GaMo₂Nb₆ (space group P-3m1, No. 164) | DFT (r2SCAN) | average Nb Bader charge 0.36 e | average Mo Bader charge -0.75 e | average Ga Bader charge -0.67 e
Au₄AgLa (space group F-43m, No. 216) | DFT (r2SCAN) | average La Bader charge 1.69 e | average Ag Bader charge -0.04 e | average Au Bader charge -0.41 e
BaCu(SeO3)2 (space group C2/c) | DFT (r2SCAN) | average Ba Bader charge 1.70 e | average Cu Bader charge 1.18 e | average Se Bader charge 2.03 e | average O Bader charge -1.16 e
ZrCo6Sn6 (space group P6/mmm) | DFT (r2SCAN) | average Zr Bader charge 1.34 e | average Co Bader charge -0.20 e | average Sn Bader charge -0.02 e
SnSr₂BaO₅ (space group Immm, No. 71) | DFT (r2SCAN) | average Ba Bader charge 1.57 e | average Sr Bader charge 1.56 e | average Sn Bader charge 2.51 e | average O Bader charge -1.44 e
Sn₄PtNi₃La₂ (space group P-4m2, No. 115) | DFT (r2SCAN) | average La Bader charge 1.55 e | average Ni Bader charge -0.58 e | average Pt Bader charge -1.27 e | average Sn Bader charge -0.03 e
NpTlLiS₃ (space group Cmcm, No. 63) | DFT (r2SCAN) | average Li Bader charge 0.87 e | average Tl Bader charge 0.66 e | average Np Bader charge 2.04 e | average S Bader charge -1.19 e
Ru2FeAl (space group P4/mmm) | DFT (r2SCAN) | average Ru Bader charge -1.29 e | average Fe Bader charge 0.51 e | average Al Bader charge 2.07 e
ZnPtVTi (space group F-43m, No. 216) | DFT (r2SCAN) | average Ti Bader charge 1.35 e | average V Bader charge 0.71 e | average Pt Bader charge -2.06 e | average Zn Bader charge 0.01 e
ZnPd₂Y (space group P6₃/mmc, No. 194) | DFT (r2SCAN) | average Y Bader charge 1.77 e | average Pd Bader charge -0.98 e | average Zn Bader charge 0.18 e
Na2ZnPH (space group P21/m) | DFT (r2SCAN) | average Na Bader charge 0.83 e | average Zn Bader charge 0.53 e | average P Bader charge -1.55 e | average H Bader charge -0.64 e
SnZr₄ (space group Imma, No. 74) | DFT (r2SCAN) | average Zr Bader charge 0.38 e | average Sn Bader charge -1.51 e
CoMg₁₄Ca (space group Pm, No. 6) | DFT (r2SCAN) | average Ca Bader charge 1.18 e | average Mg Bader charge 0.13 e | average Co Bader charge -2.99 e
Au₃Ca₅ (space group I4/mcm, No. 140) | DFT (r2SCAN) | average Ca Bader charge 1.30 e | average Au Bader charge -2.12 e
NbBaO₂N (space group P4mm, No. 99) | DFT (r2SCAN) | average Ba Bader charge 1.56 e | average Nb Bader charge 2.57 e | average O Bader charge -1.33 e | average N Bader charge -1.48 e
AgInS₂O₈ (space group R-3, No. 148) | DFT (r2SCAN) | average Ag Bader charge 0.81 e | average In Bader charge 2.16 e | average S Bader charge 4.08 e | average O Bader charge -1.39 e
CaGa6Te10 (space group C2) | r2SCAN+rVV10 | average Ca Bader charge 1.48 e | average Ga Bader charge 0.67 e | average Te Bader charge -0.55 e
Ra₂FeHP₄O₁₄ (space group P1, No. 1) | r2SCAN+U | average Ra Bader charge 1.75 e | average Fe Bader charge 2.06 e | average H Bader charge 0.69 e | average P Bader charge 3.87 e | average O Bader charge -1.55 e
InCuIrNb (space group F-43m, No. 216) | DFT (r2SCAN) | average Nb Bader charge 1.28 e | average Ir Bader charge -1.58 e | average Cu Bader charge -0.16 e | average In Bader charge 0.46 e
SnAl₄Se₇ (space group Pc, No. 7) | r2SCAN+rVV10 | average Al Bader charge 2.22 e | average Sn Bader charge 0.95 e | average Se Bader charge -1.40 e
HfAs₂O₇ (space group C2/c, No. 15) | DFT (r2SCAN) | average Hf Bader charge 2.84 e | average As Bader charge 2.92 e | average O Bader charge -1.24 e
C16H28Mg3N2O24 (space group P-1) | r2SCAN+rVV10 | average N Bader charge -1.40 e | average H Bader charge 0.57 e | average Mg Bader charge 1.78 e | average C Bader charge 0.80 e | average O Bader charge -1.30 e
Ga₄Cu₄Zr₃ (space group Immm, No. 71) | DFT (r2SCAN) | average Zr Bader charge 1.52 e | average Cu Bader charge -0.48 e | average Ga Bader charge -0.66 e
Ba8Cu8O19 (space group P1) | DFT (r2SCAN) | average Ba Bader charge 1.58 e | average Cu Bader charge 1.17 e | average O Bader charge -1.15 e